Simulation summary

formula, symmetry, system, theory, remark, formation energy [eV]
NaGaO2, R-3m, "neutral interstitial H, vs. pure elements, 28 atoms/cell", PBEsol, -, 2.65
ordered Mg0.75Zn0.25O, R-3m, "neutral vacancy on the Mg sublattice (site 1 of 2), vs. pure elements, 32 atoms/cell", PBE, -, 7.54
W3GeSi5, Cm, "neutral interstitial C, vs. pure elements, 27 atoms/cell", LDA, doubtful: it includes the strain energy of another functional's geometry, 3.78
YScInN3, P3m1, "neutral vacancy on the In sublattice, vs. pure elements, 24 atoms/cell", AM05, doubtful: it includes the strain energy of another functional's geometry, 5.15